First-principles data

Within r2SCAN+U, at the excited state's structure, MgLuLa$_2$Si$_2$O$_9$F [P1] is found to have a Ce³⁺ 5d-to-CB energy separation ΔE of 0.86 eV.
Within r2SCAN+U, at the excited state's structure, YAlBr6 [P-1] is found to have a Ce³⁺ 5d-to-CB energy separation ΔE of 1.35 eV.
Within r2SCAN+U, at the excited state's structure, ScGd$_7$Si$_6$O$_{24}$ [R3] is found to have a Ce³⁺ 5d-to-CB energy separation ΔE of 0.73 eV.
Al$_{13}$Gd$_9$Ca$_3$Si$_7$O$_{44}$N$_4$ [C2] was studied in PBEsol, at the excited state's structure, where its Ce³⁺ 5d-to-CB energy separation ΔE equals 0.64 eV.